Calculated properties

DFT (LDA) predicts that a neutral native indium interstitial (In_i) in In4Ga3Te6Se (P-1) (28-atom cell, from the pure elements) (remark: doubtful: it includes the strain energy of another functional's geometry) has a formation energy of 0.5 eV.